DFT results

GeSc2SeTe3 in Imm2, -1.5% [010] uniaxial strain by LDA => energy relative to the unstrained cell 3.276 meV/atom, uniaxial stress, positive in tension -2.580 GPa
TaMoS4 in P-6m2 by PBE+D3(BJ) => lattice constant a 3.228 Å, lattice constant c 11.99 Å, density 6.214 g/cm³, mean distance to the nearest neighbour 2.434 Å
ZrNbCl6 in Fm-3m by PBEsol => density 2.831 g/cm³, mean distance to the nearest neighbour 2.421 Å, lattice constant a 9.764 Å, mean distance from the Nb site to its 6 nearest neighbours 2.414 Å
magnesite (magnesium carbonate) in R-3c by r2SCAN+rVV10 => mean electron mass 1.18 m_e
silicon diphosphate in P6_3/m, P63 starting geometry by HSE06@PBE => computed smallest direct gap 8.130 eV
Mg3Al2O6 in R3m, +1.6% biaxial strain in the (0001) plane, other dimensions held by PET-MAD-S 1.6 (machine-learned potential) => energy relative to the unstrained cell 6.371 meV/atom, mean in-plane stress, positive in tension 5.885 GPa
WTeSe, atomically thin sheet, biaxial in-plane strain ε = +2.25% by PET-OMat-S (machine-learned potential) (remark: without LO-TO splitting) => top optical phonon 267 cm-1
NiBr2, sheet by PBEsol => lattice constant a 3.604 Å, mean distance to the nearest neighbour 2.498 Å, height between the outermost atoms 2.764 Å, shortest distance from Ni to its first shell of neighbours 2.498 Å, longest distance from Ni to its first shell of neighbours 2.498 Å
Li8SeS3 in Pm-3m by r2SCAN => computed smallest direct gap 3.571 eV
Zr4Co7Ge6 in Im-3m by PBE => volume 14.4 Å³/atom
HfWGeSiO8 in P-1 by TPSS => density of states within about 0.4 eV of the Fermi level 0.215 states/eV per atom
rock-salt AgCl in Fm-3m, on the lattice of NaCl by PBE => static permittivity 21.5; vs experiment: unstrained AgCl (cerargyrite, Fm-3m): static permittivity = 12.3
Nb2S3Se in Pm by LDA => density of states within about 0.2 eV of the Fermi level 0.828 states/eV per atom
YCI, atomically thin sheet by LDA => work function 4.64 eV
ScGaMgO4 in R3m by PBEsol => mean electron mass 0.41 m_e
Au8S in F-43m, P = 2 GPa by vdW-DF2 => density of states within about 0.2 eV of the Fermi level 0.134 states/eV per atom